First-principles data

V3Au2 (I4/mmm)
functional: DFT (r2SCAN)
magnetic moment: 0.00 μB per atom

Li2EuSiTe4 (I-42m)
functional: DFT (r2SCAN)
density: 4.93 g/cm³
energy above competing phases: 14 meV/atom
cohesive energy: 3.36 eV/atom

antiperovskite Li3OBr (Pm-3m)
functional: DFT (r2SCAN)
density: 3.13 g/cm³
energy above competing phases: 39 meV/atom
cohesive energy: 3.62 eV/atom

CaRhAl (Pnma)
functional: DFT (r2SCAN)
formation energy: -0.70 eV per atom